First-principles data

1. tungsten titanium iridium oxide (WTiIr2O8) (Cmm2), neutral O monovacancy (site 4 of 4), vs. pure elements, 24 atoms/cell: DFT (PBEsol) E_f 3.95 eV
2. niobium vanadium oxide (NbVO5) (P4/nmm), neutral O monovacancy (next to 1 Nb), vs. pure elements, 28 atoms/cell: hybrid DFT (HSE06) (remark: doubtful: it includes the strain energy of another functional's geometry) E_f 4.82 eV
3. Sc-Co-Zn-Ga compound Sc4CoZnGa2 (R-3m), neutral Co antisite on the Zn site, vs. pure elements, 32 atoms/cell: hybrid DFT (HSE06) (remark: doubtful: it includes the strain energy of another functional's geometry) E_f -0.45 eV
4. Ga8P5As3 (P3m1), neutral Ga vacancy (site 2 of 8), 48-atom cell, from the pure elements: BEEF-vdW (remark: doubtful: it includes the strain energy of another functional's geometry) E_f 3.91 eV
5. Y3SeS2 (P-3m1), neutral S interstitial, 24-atom cell, from the pure elements: r2SCAN+SOC (remark: doubtful: it includes the strain energy of another functional's geometry) E_f 1.26 eV
6. Mg-Au-Ag compound Mg2Au3Ag4 (C2/m), neutral Ag monovacancy (next to 4 Ag, 4 Au and 4 Mg), vs. pure elements, 36 atoms/cell: DFT (r2SCAN) E_f 0.80 eV
7. titanium copper oxide (TiCu3O4) (P2/m), neutral Cu monovacancy (site 3 of 3), vs. pure elements, 32 atoms/cell: hybrid DFT (HSE06) (remark: doubtful: it includes the strain energy of another functional's geometry) E_f 2.63 eV
8. lanthanum rhodium germanide (La2Rh3Ge) (R-3m), neutral B interstitial defect, vs. pure elements, 24 atoms/cell: PET-OMat-S (machine-learned potential) E_f 1.67 eV
9. hafnium gold sulfide (Hf4AuS8) (I-4m2), neutral S monovacancy (4-fold site), vs. pure elements, 26 atoms/cell: DFT (r2SCAN) E_f 1.72 eV
10. Sb8Se3 (C2/m), neutral Sb monovacancy (site 1 of 4), selenium-rich, 44 atoms/cell: PET-OMat-S (machine-learned potential) (remark: doubtful: it includes the strain energy of another functional's geometry) E_f 0.71 eV
11. indium gallium aluminum arsenide (InGa4Al2As7) (R3m), neutral Al antisite on the As site (site 5 of 7), vs. pure elements, 42 atoms/cell: PBEsol+D3 (remark: doubtful: it includes the strain energy of another functional's geometry) E_f 2.46 eV
12. Au4In3Sn2Sb (P3m1), neutral Sn-on-Au antisite (next to 1 Au, 1 In and 6 Sn), 30-atom cell, from the pure elements: LAK (remark: doubtful: it includes the strain energy of another functional's geometry) E_f 1.38 eV
13. Ti-Nb-Rh compound Ti2NbRh3 (P4/mmm), neutral Rh monovacancy (14-fold site), vs. pure elements, 24 atoms/cell: DFT (PBEsol) E_f 2.35 eV
14. rubidium potassium thallium chloride (RbKTl2Cl4) (P2/m), neutral Cl self-interstitial, vs. pure elements, 32 atoms/cell: hybrid DFT (HSE06) E_f 1.16 eV
15. Ca-Cu-Ga compound Ca3Cu7Ga2 (C2/m), neutral Cu monovacancy (7-fold site), vs. pure elements, 36 atoms/cell: MACE-MPA-0 (machine-learned potential) E_f 0.73 eV
16. calcium nickel copper silicide (CaNiCuSi2) (I-4m2), neutral Ca monovacancy, vs. pure elements, 25 atoms/cell: r2SCAN+rVV10 E_f 3.95 eV
17. Ba-Ir-Ga compound BaIrGa6 (P4/mmm), neutral Ga antisite on the Ir site, vs. pure elements, 32 atoms/cell: vdW-DF-C09 (remark: doubtful: it includes the strain energy of another functional's geometry) E_f 0.71 eV
18. In2AlP2As (P3m1), neutral Al antisite on the In site (site 3 of 4), vs. pure elements, 48 atoms/cell: DFT (r2SCAN) E_f -0.69 eV
19. Fe-Co-Ni compound FeCoNi2 (P4/mmm), neutral Fe antisite on the Ni site, vs. pure elements, 32 atoms/cell: PET-OMat-S (machine-learned potential) E_f 0.33 eV
20. tungsten molybdenum vanadium selenide (WMo2VSe8) (Pmm2), neutral Mo self-interstitial, vs. pure elements, 24 atoms/cell: r2SCAN+rVV10 (remark: doubtful: the cells may differ in a second way, such as a distortion that only some of them made, so their differences needn't come from the stated change) E_f 1.47 eV
21. potassium titanium niobium oxide (K2TiNbO6) (P4mm), neutral K monovacancy (site 1 of 2), vs. pure elements, 30 atoms/cell: DFT (PBEsol) E_f 4.65 eV
22. ZrNbW4 (F-43m), neutral Zr vacancy, 24-atom cell, from the pure elements: MS-PBEl E_f 5.68 eV
23. Ir5GaAl4 (P4/mmm), neutral Ir-on-Al antisite (site 2 of 2), 40-atom cell, from the pure elements: r2SCAN+SOC E_f 3.78 eV
24. Y-Pd-Al compound YPd3Al2 (P63/mmc), neutral C interstitial defect, vs. pure elements, 36 atoms/cell: r2SCAN+SOC (remark: doubtful: it includes the strain energy of another functional's geometry) E_f 1.74 eV